CaBiO2Br (No. 63) was studied in r²SCAN+rVV10, where its mass per unit volume equals 6.20 g/cc, its signed distance to the hull of all other phases (positive above) equals -75 meV/atom and its crystal binding energy relative to isolated atoms equals 4.55 eV atom⁻¹.
Li2MgSnSe4 (No. 31) was studied in r²SCAN+rVV10, where its mass per unit volume equals 3.87 g/cc, its signed distance to the hull of all other phases (positive above) equals -8 meV/atom and its crystal binding energy relative to isolated atoms equals 3.50 eV atom⁻¹. Experiment gives Li2MgSnSe4 (orthorhombic) a density of 3.867 g/cm³ (calculated from X-ray cell).
ScCrIr2B2 (Cmmm) was studied in DFT-r2SCAN, where its mass per unit volume equals 11.14 g/cc, its crystal binding energy relative to isolated atoms equals 6.25 eV atom⁻¹ and its DOS at E_F equals 0.30 per eV per atom.
Within r²SCAN+rVV10, Mg2HgSb2 (No. 156) is found to have a mass per unit volume of 6.30 g/cc, a signed distance to the hull of all other phases (positive above) of 68 meV/atom, a crystal binding energy relative to isolated atoms of 2.25 eV atom⁻¹ and a DOS at E_F of 0.17 per eV per atom.
Within DFT-r2SCAN, Os3Ga2Ge3 (No. 2) is found to have a mass per unit volume of 12.59 g/cc, a signed distance to the hull of all other phases (positive above) of 53 meV/atom and a crystal binding energy relative to isolated atoms of 5.29 eV atom⁻¹.
Within DFT-r2SCAN, Zr3GeO8 (I-42m) is found to have a mass per unit volume of 5.97 g/cc, a signed distance to the hull of all other phases (positive above) of 2 meV/atom and a crystal binding energy relative to isolated atoms of 6.91 eV atom⁻¹.
Within DFT-r2SCAN, Rh3AgZn4 (P4/mmm) is found to have a mass per unit volume of 10.25 g/cc, a crystal binding energy relative to isolated atoms of 3.53 eV atom⁻¹ and a DOS at E_F of 0.244 per eV per atom.
Within r²SCAN+U, vanadium(II) oxide (VO) (No. 160) is found to have a mass per unit volume of 5.42 g/cc and a signed distance to the hull of all other phases (positive above) of 99 meV/atom. Measurements on VO (Fm-3m) find a density of 5.758 g/cm³.